Calculated properties

α-quartz SiO₂(0001) with 9.7 geminal silanols per nm² after substituting F for 9.7 OH per nm², one impact of a neutral 25 eV Ar atom, θ = 0°, impact point 0.1 Å from the uppermost Si atom, impact parameter 0.91 Å to an F at +1.3 Å and 0.10 Å to an Si at 0 Å relative to the top, Ts = 0 K
functional: r2SCAN molecular dynamics
remark: not checked against measurements; one trajectory, not a mean
no. of slab bonds still broken at the end: 0.00

pristine (100)-oriented Si₀.₅Ge₀.₅ surface with p(2×2)-ordered asymmetric dimers, one impact of a neutral 15 eV Ar atom, incident along the normal, aimed at a point 0.1 Å from the highest atom, which is Ge, on a line that passes 0.09 Å from Ge at the top and 1.84 Å from Ge 1.7 Å below the top, slab at 0 K
functional: r2SCAN molecular dynamics
remark: not checked against measurements; the slab is thin for this impact; not converged with the k-mesh; one trajectory, not a mean
number of original slab bonds still broken between the remaining atoms after relaxation: 6
N_new, new bonds in the slab between remaining atoms after relaxing: 12

Si(100)-(2×1), with one H on each dimer atom, one impact of a neutral 50 eV Ar atom, incident at 55° from the normal, on a line that passes 1.07 Å from H 1.4 Å above the top and 1.85 Å from Si at the top, slab at 0 K
functional: r2SCAN molecular dynamics
remark: not checked against measurements; a longer run might end differently; one trajectory, not a mean
number of original slab bonds still broken between the remaining atoms after relaxation: 8
N_new, new bonds in the slab between remaining atoms after relaxing: 9

bare monoclinic HfO₂(-111) slab, one impact of a neutral 50 eV Ar atom, incident at 75° from the normal, on a line that passes 0.52 Å from O at the top and 1.84 Å from Hf 0.9 Å below the top, slab at 0 K
functional: r2SCAN molecular dynamics
remark: not checked against measurements; one trajectory, not a mean
number of original slab bonds still broken between the remaining atoms after relaxation: 3
N_new, new bonds in the slab between remaining atoms after relaxing: 3

β-phase Si₃N₄(0001) with NH₂ at 6.0 and NH at 6.0 per nm², following replacement of 4.0 NH₂ per nm² with Cl, one impact of a neutral 25 eV Ar atom, incident along the normal, aimed at a point 0.1 Å from the highest Si atom, on a line that passes 0.53 Å from H 0.8 Å above the top and 0.93 Å from N at the top, slab at 0 K
functional: r2SCAN molecular dynamics
remark: not checked against measurements; one trajectory, not a mean
no. of slab bonds still broken at the end: 0.00

tungsten (110) after deposition of 14.2 F per nm² onto the bare surface, one impact of a neutral 15 eV Ar atom, incident along the normal, on a line that passes 1.68 Å from F 1.6 Å above the top and 1.37 Å from F 1.3 Å above the top, slab at 0 K
functional: r2SCAN molecular dynamics
remark: not checked against measurements; one trajectory, not a mean
no. of slab bonds still broken at the end: 0.00